DFT results

MS-B86bl predicts that Ag2BC2 [I4/mmm] has a D(E) averaged from about 0.2 eV below to about 0.2 eV above EF of 0.334 states/eV per atom.
PET-OMat-S (machine-learned potential) gives Cs4Cu3Ag [Pmm2, #25] (-1% (001) biaxial strain) an E_strained − E_unstrained of 0.438 meV/atom and an average in-plane stress (σxx + σyy)/2 (tensile > 0) of -0.174 GPa.
r2SCAN meta-GGA predicts that Ca3VO4 [Cmmm, #65] (remark: not the ground state) has a magnetization M of 0.38 μ_B/atom.
mTASK gives MgTiIrGa [F-43m, #216] a CBM effective mass of 1.31 m₀.
r2SCAN+rVV10 predicts that Li2PbGeCl6 [R3, #146] has a V/N of 23.6 Å³ per atom.
PBEsol+D3 gives Sn4SiGe3 [Cm, #8] (under uniaxial strain of +1% in the [001] direction, other dimensions fixed) a calculated energy gap of 0.00 eV.
HSE06 hybrid DFT gives Mo2C [P-31m, #162] a lowest zone-center optical phonon frequency (negative if imaginary) of 125.6 cm⁻¹.
LAK gives Ti3N4 [R-3m, #166] (remark: doubtful: it includes the strain energy of another functional's geometry) a ΔHf of -1.44 eV atom⁻¹.